DFT results

At the HSE06 level, tin(II) monofluorophosphate (SnPO3F) (No. 14) shows a computed direct gap Eg,dir of 4.452 eV.

According to PBEsol, pyrite-type SiN2 has an E_onset (α = 10 μm⁻¹) of 6.010 eV, a reflectance at 589 nm of 17.26 %, a refractive index at 589 nm of 2.421, an optical constant k at λ = 589 nm of 0.000, a refractive index at 193 nm of 3.202 and an optical constant k at λ = 193 nm of 0.311.

According to PBEsol, K5AuP2 (R-3m) has a cell length a of 5.565 Å, a c of 26.26 Å, a mass per unit volume of 3.214 g/cm3, a mean nearest-neighbor separation of 2.981 Å and a shortest interatomic distance of 2.384 Å.

At the GAM level, the neutral tellurium vacancy (V_Te) in manganese silicon telluride (Mn3Si2Te6) (No. 163) (supercell of 44 atoms) (remark: not the ground state) shows a cell spin magnetic moment of 60 μ_B and a largest local spin magnetic moment μ_spin of 4.435 μ_B.

According to SOGGA11, the neutral arsenic vacancy (V_As) in Ba4As (No. 87) (Ba-rich limit, 25-atom supercell) (remark: doubtful: it includes the strain energy of another functional's geometry) has a defect formation energy of 1.07 eV.

At the HSE06 level, a neutral interstitial lithium atom (Li_i) in RuScSr2O6 (No. 148) (supercell of 30 atoms) (remark: not the ground state; doubtful) shows a computed largest energy gap near the Fermi level of 0.867 eV.

According to LDA, a neutral selenium-on-silver antisite defect (Se_Ag) in Ga2AgLiSe4 (No. 82) (vs. pure elements, 32 atoms/cell) (remark: doubtful: it includes the strain energy of another functional's geometry) has a defect formation energy of 1.68 eV.

According to r2SCAN, MgZnW2O8 (P2) has a conduction-band effective mass of 1.78 m₀.

According to r2SCAN, a (0 1 0) slab of MoVAs4 (No. 8) (thickness t = 6.5 Å) has a density of states within about 0.2 eV of the Fermi energy of 0.377 states/eV per atom.

According to r2SCAN, the neutral sulfur vacancy (Vac_S) (next to 2 Ti and 1 V) in MoTiV2S8 (No. 25) (supercell of 24 atoms) has a density of states within about 0.4 eV of the Fermi energy of 0.373 states/eV per atom, an electron spin polarization in an energy window around EF of -4.61 %, a cell spin magnetic moment of 3.063 μ_B and a largest local spin magnetic moment μ_spin of 0.948 μ_B.

At the PBEsol level, the neutral gold vacancy (V_Au) in AlAuPd4 (No. 12) (vs. pure elements, 36 atoms/cell) shows a defect formation energy of 1.73 eV.

According to HSE06, a gold atom occupying a cadmium lattice site (Au_Cd) (site 5 of 5) in ZnCd5Se5Te (No. 25) (1/10 substitution) has a computed largest energy gap near the Fermi level of 1.015 eV and a computed energy separation between the highest filled and lowest empty states of 0.000 eV.

At the r2SCAN level, rubidium substituting for potassium in KBS₂ (R-3c, no. 167) (1/6 substitution) shows a substitution energy of 0.01 eV.

According to vdW-DF-cx, a (10-10) slab of Ag6La2Ca (No. 191) (thickness t = 14.3 Å) has an electron work function of 3.13 eV.

At the TM level, a (1 1 0) slab of GaPdCaSr (No. 38) (thickness t = 10.7 Å) (remark: doubtful: it includes the strain energy of another functional's geometry) shows a surface formation energy of 0.84 J/m2.

According to r²SCAN+SOC, a gallium atom occupying an arsenic lattice site (Ga_As) in Sc10Sb3As3 (No. 189) (1/6 substitution) (remark: doubtful: it includes the strain energy of another functional's geometry) has a substitution energy of 1.24 eV.

At the BLYP level, a (11-20) slab of Nb2CSb (No. 166) (thickness t = 11.4 Å) (remark: doubtful: it includes the strain energy of another functional's geometry) shows a surface formation energy of 1.33 J/m2.

According to LDA, RbO8 (P-1) has a density of states within about 0.4 eV of the Fermi energy of 0.339 states/eV per atom.

According to r2SCAN, a neutral interstitial carbon atom (C_i) in Al4PdY5 (No. 123) (vs. pure elements, 40 atoms/cell) has a defect formation energy of -0.65 eV.

According to r²SCAN+SOC, Ga substituting for In in BaCu3InS4 (Ama2) (1 in 4) (remark: doubtful: it includes the strain energy of another functional's geometry) has a substitution energy of -0.24 eV.

At the HSEsol level, a (1 1 0) slab of Pt2RuSc3 (No. 123) (thickness t = 7.0 Å) shows a density of states within about 0.2 eV of the Fermi energy of 0.482 states/eV per atom.

At the AM05 level, a (10-10) slab of CaSrGe (No. 189) (thickness t = 6.9 Å) (remark: doubtful: it includes the strain energy of another functional's geometry) shows a surface formation energy of 0.85 J/m2.

At the r2SCAN level, Sn4ZnRu (No. 140) (remark: doubtful) shows a density of states within about 0.4 eV of the Fermi energy of 0.272 states/eV per atom.

According to PBEsol, a boron atom occupying a nitrogen lattice site (B_N) (site 1 of 2) in Hf4CN2 (No. 119) (1/10 substitution) has a density of states within about 0.4 eV of the Fermi energy of 0.462 states/eV per atom.